[Au(SO₃)₂]3- (solvent: water), linear, singlet, ligand bound by 2 S; ligand, in any protonation state: sulfite by ωB97M-V/SMD//B3LYP-D4 with no outer waters => Wiberg bond order of the Au–S bond to the ligand 0.41
[Au(CH₄N₂S)(H₂O)]+ in water, linear, singlet, ligand bound by 1 S; ligand, in any protonation state: thiourea by ωB97M-V/SMD//B3LYP-D4 with no outer waters => Wiberg bond order of the Au–S bond to the ligand 0.60, Wiberg bond index (WBI) of the Au–water bond 0.23